First-principles data

Crystal	Space group	Functional	V/N [A^3/atom]
Mg2Ge2P3As	C2	DFT (PBEsol)	23